Computed values

crystal; system; method; remark; result
isolated Ge adatom on siloxane-terminated α-quartz SiO2(0001); -; r²SCAN+rVV10; -; "shortest distance to an O atom at the transition state of the lowest-barrier hop 3.08 Å; h_TS of the easiest hop (zero at the clean surface's outermost atom) 2.76 Å; q_Bader(TS), lowest-barrier hop 0.03 e; absolute Hirshfeld spin moment of the adatom at the saddle point of the easiest hop 1.87 Bohr magnetons"
hydroxylated m-HfO2(-111) slab with 2.3 singly coordinated and 2.3 bridge-bonded OH groups per nm² of surface; "surface O atom (bonded to 2 H and Hf; 0.2 Å above the adsorbate-free surface's top heavy atom) beside intact adsorbed Co(CO)3(NO), θ = 0.76 nm⁻²"; r²SCAN ΔSCF on r²SCAN+rVV10 geometries; "its lab check passed, but had no case like this; a bond of the surface opens"; "O 1s BE (vs. E_vac of the adsorbate-free surface, one-point calibration to experiment) 539.78 eV; ΔE_B(O 1s) relative to the substrate line 4.57 eV; O 1s initial-state shift vs. the substrate line 2.44 eV; ΔBE_final(O 1s) vs. substrate peak 2.13 eV"